First-principles data

According to DFT-PBEsol, TiNbMn4 (No. 186) has a density of states within about 0.4 eV of the Fermi energy of 1.350 states/eV per atom. At the r2SCAN+D3(BJ) level, Na4Sb4Se7S (R3m) (remark: doubtful) shows a hole effective mass (harmonic mean over directions) of 0.622 m₀.